Computed values

## fluorinated monoclinic ZrO2(001), with 7.5 bridging F per nm², surface Zr atom (bonded to 4 O and 2 F; 1.1 Å below the surface's top heavy atom; one of 4 alike)
r2SCAN ΔSCF on r2SCAN+rVV10 geometries results
remark: its lab check passed, but had no case like this; less sure for a transition metal in a compound
Zr 3d5/2 CLS relative to the substrate component: 0.18 eV
initial-state contribution to the substrate-referenced zirconium 3d5/2 binding-energy shift: -0.17 eV
screening component of the substrate-referenced zirconium 3d5/2 binding-energy shift: 0.35 eV